First-principles data

- MgHfSn2 in R-3m, (10-10) surface, 5.7 Å film: MS-PBEl work function 3.7 eV
- Ir-Sn compound IrSn2 in Fm-3m, No. 225, (311)-oriented surface, 3.8 Å slab: HSEsol work function 4.3 eV
- Au8AgIn2 in Immm, (001) surface, 17.7 Å film: WC density of states within about 0.2 eV of the Fermi level 0.324 states/eV per atom
- triclinic BiTaO4, Nb_Bi (site 1 of 2), substituted fraction x = 1/4: r²SCAN net spin moment of the cell 2 μB